Calculated properties

When In2B2N3As [P3m1] is calculated with PET-OMAD-S (machine-learned potential) (remark: doubtful: it includes the strain energy of another functional's geometry), the formation energy is 0.0 eV per atom.
We ran PBEsol on AlSn2MgCa [I-4m2] and found that its formation energy is -0.3 eV per atom.
When Pb2FeTiO6 [Fm-3m] is calculated with LAK (remark: doubtful: it includes the strain energy of another functional's geometry), the formation energy is -2.0 eV per atom.
When Ir4MnLu2As3 [P-4m2] is calculated with PBEsol (remark: not the ground state), the formation energy is -0.6 eV per atom.
When Pt4NdBa [F-43m] is calculated with optPBE-vdW, the formation energy is -0.9 eV per atom.
We ran PBEsol on Cu3IrAg4 [C2/m] and found that its formation energy is 0.2 eV per atom.
When ordered MnS0.25Se0.75 [Amm2] is calculated with PBEsol (remark: not the ground state), the formation energy is -0.2 eV per atom.
When Sn3CuAg8 [P3m1] is calculated with PBEsol, the formation energy is 0.1 eV per atom.
We ran WC on TaSr6O8 [Fm-3m] (remark: doubtful: it includes the strain energy of another functional's geometry) and found that its formation energy is -2.8 eV per atom.
We ran rSCAN on Sn2LaCsO6 [P4/mmm] (remark: doubtful: it includes the strain energy of another functional's geometry) and found that its formation energy is -2.3 eV per atom.
We ran HSE06 on Au2LaSbAs [P4/nmm] and found that its formation energy is -0.6 eV per atom.
When Be4ZnSeTe4 [Imm2] is calculated with PBEsol, the formation energy is -0.4 eV per atom.
We ran optPBE-vdW on Ga2ZnGd9 [Cmmm] (remark: doubtful: it includes the strain energy of another functional's geometry) and found that its formation energy is -0.2 eV per atom.
When SrNiSn2Ge [I4mm] is calculated with optB88-vdW (remark: doubtful: it includes the strain energy of another functional's geometry), the formation energy is -0.5 eV per atom.
When Sr2Bi2S7 [Imma] is calculated with PBEsol, the formation energy is -0.8 eV per atom.
When Mo2W2SeTe7 [P3m1] is calculated with HSE06 (remark: doubtful: it includes the strain energy of another functional's geometry), the formation energy is -0.3 eV per atom.